Simulation summary

With r2SCAN+rVV10, we obtain for the reaction GaCl3(g) → GaCl2* + Cl* (dissociative adsorption; GaCl2 goes to the Si rest atom and Cl to the Si adatom) at an adatom and the nearest rest atom (bare Si and bare Si) on clean Si(111) 2×2 surface with Si adatoms (periodic surface cell, 1.54 nm²) a zero-point correction to E_ads before reaction of 0.02 eV and a change in zero-point energy from the separated reactants to the product of 0.05 eV.
With r2SCAN+rVV10, we obtain for the reaction O-H* + Sn(tBu)(NMe2)3 → O-Sn(tBu)(NMe2)2* + HNMe2 (first ligand exchange) on α-cristobalite SiO2(101) with 4.9 single silanols per nm² (1.63 nm² cell) a zero-point correction to E_ads before reaction of 0.02 eV and a ZPE contribution to the overall reaction energy, with reactants and products both at infinite separation of 0.01 eV.
With r2SCAN+rVV10, we obtain for the reaction B2H6(g) → BH3* + BH3(g) (dissociative adsorption; one BH3 stays on the Ge rest atom) at an adatom and the nearest rest atom (bare Ge and bare Ge) on clean Ge(111) 2×2 surface with Ge adatoms (periodic surface cell, 1.66 nm²) a zero-point correction to E_ads before reaction of 0.03 eV and a ZPE contribution to the overall reaction energy, with reactants and products both at infinite separation of -0.21 eV.
Calculations on the reaction B(CH3)3(g) → B(CH3)2* + CH3* (dissociative adsorption) at two neighbouring atoms of a step's edge (bare C and bare C) on H-precovered 4H-SiC(0001) surface with bilayer steps, bare only where the reaction needs open sites (periodic surface cell, 2.62 nm²) with r2SCAN+rVV10 yield a zero-point correction to E_ads before reaction of 0.00 eV and a change in zero-point energy from the separated reactants to the product of 0.08 eV.
Calculations on the etch step HF(g) → F (on 1 Zr) + H (on 1 O) (HF splitting its H-F bond, starting over Zr and O) on m-ZrO2(-111), clean surface (1.33 nm^2 surface supercell) with r2SCAN+rVV10 yield a ΔZPE of adsorption before reaction of 0.07 eV and a ΔE_ZPE for the reaction, from isolated reactants to product of 0.11 eV.
Calculations on the reaction AsH3(g) → AsH2* + H* (dissociative adsorption) at the two atoms of one dimer (bare As and bare As) on clean InAs(001) β2(2×4) (dimer in the top layer, surface cell of 2.96 nm²) with r2SCAN+rVV10 yield a zero-point correction to E_ads before reaction of 0.04 eV and a change in zero-point energy from the separated reactants to the product of 0.04 eV.
Calculations on the reaction (O)2AlEt* + H2O → (O)2Al(OH)* + C2H6 (co-reactant's ligand exchange; following O-H* + AlEt3 → O-AlEt2* + C2H6 and then O-H* + O-AlEt2* → (O)2AlEt* + C2H6; the grafted Al is bonded to one Al, two O and one OH of the surface) on hydroxylated (0001) surface of α-Al2O3 with a bridging OH density of 15.3 nm⁻² (periodic surface cell, 1.37 nm²) with r2SCAN+rVV10 yield a zero-point correction to E_ads before reaction of 0.09 eV and a ZPE contribution to the overall reaction energy, with reactants and products both at infinite separation of 0.07 eV.
With r2SCAN+rVV10, we obtain for the reaction H2O(g) → OH* + H* (dissociative adsorption; OH goes to the Al atom and H to the N atom) at two bonded surface atoms (bare Al and bare N) on clean (11-20)-oriented AlN surface (periodic surface cell, 1.07 nm²) a zero-point correction to E_ads before reaction of 0.11 eV.
With r2SCAN+rVV10, we obtain for the reaction O-Sn(NMe2)3* + H2O → O-Sn(NMe2)2(OH)* + HNMe2 (co-reactant's ligand exchange; following O-H* + Sn(NMe2)4 → O-Sn(NMe2)3* + HNMe2; the grafted Sn is bonded to two O of the surface) on amorphous InGaZnO4 with 6.9 OH per nm² (1.16 nm² cell) (remark: one patch of a glass that a learned potential made) a zero-point correction to E_ads before reaction of 0.12 eV and a ZPE contribution to the overall reaction energy, with reactants and products both at infinite separation of 0.07 eV.
Calculations on the etch step (*N)3Si(NH2) + HF(g) → (*N)3SiF + NH3(g) (HF replacing NH2, with a neighbouring group of the surface as the proton's relay) on β-Si3N4(10-10) with 4.5 × 10¹⁴ NH2/cm² and 4.5 × 10¹⁴ NH/cm² (supercell cross-section 1.32 nm²) with r2SCAN+rVV10 yield a ΔZPE for reactant adsorption of 0.07 eV and a zero-point vibrational energy (ZPVE) correction to the reaction energy, with reactants and products at infinite separation of 0.02 eV.
Calculations on the etch step *GaF + HF(g) → *GaF-F + H (on 1 N) (HF splitting its H-F bond) on GaN(0001), with three F for every four top Ga atoms (initial d(N–Ga) = 1.95, 1.95, 1.95, 1.97 Å at one N site, 1.05 nm² supercell) with r2SCAN+rVV10 (remark: the polar slab has an unscreened field) yield a ΔZPE of adsorption before reaction of 0.05 eV and a ΔE_ZPE for the reaction, from isolated reactants to product of 0.11 eV.
With r2SCAN+rVV10, we obtain for the etch step HBr(g) → Br (on 1 Pt) + H (on 1 O) (HBr splitting its H-Br bond, starting over Pt and O) on Pt(111), with a quarter layer of O in fcc hollows (2×2) (1.07 nm^2 surface supercell) (remark: its electronic state is in doubt) a ΔZPE of adsorption before reaction of 0.04 eV and a ΔE_ZPE for the reaction, from isolated reactants to product of 0.15 eV.
Calculations on the etch step CCl4(g) → CCl2 (near the surface, with no covalent bond to it) + Cl (on 1 Ge) + Cl (on 1 Si) (CCl4 breaking its C-Cl bond) on bare Si0.5Ge0.5(100), with buckled dimers (p(2×2)) (supercell cross-section 1.22 nm²) with r2SCAN+rVV10 (remark: one random arrangement of the alloy) yield a ΔZPE for reactant adsorption of -0.01 eV and a ΔZPE_rxn (separated reactants → product) of -0.04 eV.
Calculations on the reaction HfCp(NMe2)3 → Hf(C5H5)(NMe2)2* + NMe2* (dissociative adsorption) on bare monoclinic HfO2(-111) (1.31 nm² cell) with r2SCAN+rVV10 (remark: a more strongly bound state lies off this path) yield a zero-point correction to E_ads before reaction of 0.05 eV.
With r2SCAN+rVV10, we obtain for the reaction RuCp2 → Ru(C5H5)* + C5H5* (dissociative adsorption) on O-precovered Ru(0001) (0.25 ML, hcp hollows, 2×2 overlayer) (periodic surface cell, 1.01 nm²) a zero-point correction to E_ads before reaction of 0.01 eV and a change in zero-point energy from the separated reactants to the product of -0.08 eV.
Calculations on the reaction O-H* + GaCl3 → O-GaCl2* + HCl (first ligand exchange) on hydroxylated wurtzite ZnO(0001) (5.6 bridging OH nm⁻²) (periodic surface cell, 1.08 nm²) with r2SCAN+rVV10 (remark: the polar slab has an unscreened field) yield a zero-point correction to E_ads before reaction of 0.07 eV and a ZPE contribution to the overall reaction energy, with reactants and products both at infinite separation of -0.08 eV.
With r2SCAN+rVV10, we obtain for the etch step *TiCl2 + HCl(g) → *TiCl2-Cl + H (on 1 O) (HCl splitting its H-Cl bond) on TiO2(110) (rutile, chlorinated, terminal Cl: 2.6 nm⁻², bridging Cl: 2.6 nm⁻²) (reactant geometry around one Ti of the site: r(Ti-O) = 1.83, 1.84, 1.96, 2.01 Å, r(Ti-Cl) = 2.47, 2.50 Å, in-plane cell area 1.15 nm²) (remark: includes the strain of a crowded layer; sensitive to the slab's thickness) a ΔZPE of adsorption before reaction of 0.04 eV.
With r2SCAN+rVV10, we obtain for the ligand transfer F* + TiCl4 → Cl* + TiFCl3, which hands Cl to a top Zr atom (originally bonded to 6 F) on β-ZrF4(100) surface (1.54 nm^2 surface supercell) a ΔZPE of adsorption before reaction of 0.05 eV and a ZPE(separated products) − ZPE(separated reactants) of 0.00 eV.
Calculations on the reaction MoO2Cl2 → MoO2Cl* + Cl* (dissociative adsorption) on bare bixbyite In2O3(111) (periodic surface cell, 1.78 nm²) with r2SCAN+rVV10 yield a zero-point correction to E_ads before reaction of 0.03 eV and a change in zero-point energy from the separated reactants to the product of 0.02 eV.
Calculations on the ligand transfer F* + SiHCl(CH3)2 → Cl* + SiHF(CH3)2, which hands Cl to a top Al atom (originally bonded to 6 F) on 6-coordinate surface site on α-AlF3(01-12) (1.92 nm^2 surface supercell) with r2SCAN+rVV10 yield a ΔZPE of adsorption before reaction of 0.04 eV and a ZPE(separated products) − ZPE(separated reactants) of -0.01 eV.
With r2SCAN+rVV10, we obtain for the reaction O-H* + SiMe3(NMe2) → O-SiMe3* + HNMe2 (first ligand exchange) on hydroxylated rutile SnO2(110) with 4.7 terminal OH and 4.7 μ-OH per nm² (periodic surface cell, 1.29 nm²) (remark: sensitive to the slab's thickness) a zero-point correction to E_ads before reaction of 0.00 eV and a ZPE contribution to the overall reaction energy, with reactants and products both at infinite separation of 0.04 eV.
With r2SCAN+rVV10, we obtain for the reaction Mo(CO)6 → Mo(CO)5* + CO* (dissociative adsorption) on pristine Co(0001) surface (periodic surface cell, 0.84 nm²) a zero-point correction to E_ads before reaction of -0.06 eV and a change in zero-point energy from the separated reactants to the product of -0.08 eV.
Calculations on the reaction MoCl5 → MoCl4* + Cl* (dissociative adsorption) on bare Re(0001) (1.05 nm² cell) with r2SCAN+rVV10 yield a zero-point correction to E_ads before reaction of 0.02 eV and a change in zero-point energy from the separated reactants to the product of 0.02 eV.